First-principles data

When the band of the antisymmetric C-H stretch of CH3 bonded to C (2 modes per cell) at the reacting site after the step O-H* + Ru(EtCp)(dmpd) → O-Ru(EtCp)* + Hdmpd (dmpd = 2,4-dimethylpentadienyl) on hydroxylated α-cristobalite SiO2(101) (single silanols, 4.9 OH/nm²) (cell area 1.6 nm²) is calculated with r²SCAN+rVV10 (remark: the product may have lower forms), the avg. bond length (stretching bonds) is 1.093 angstrom and the Cartesian IFC between the bonded atoms in the bond direction is 29.9 eV/Å².
When the band of the C-C stretch of CH3 bonded to C (mixed with the wag of CH2 bonded to C and Si; one mode per cell) at the reacting site after the step Si-H* + Si(nPr)(OMe)3 → Si-Si(nPr)(OMe)2* + MeOH on hydrogen-terminated silicon (100)-(2×1) with one hydrogen atom at each end of every dimer (cell area 1.2 nm²) is calculated with rev-vdW-DF2 (remark: the product may have lower forms), the avg. bond length (stretching bonds) is 1.527 angstrom.